PBEsol predicts that a neutral Pd-on-Ca antisite defect in Ca2RhPdN (P4/mmm) (40-atom cell, from the pure elements) has a defect formation energy of 2.23 eV.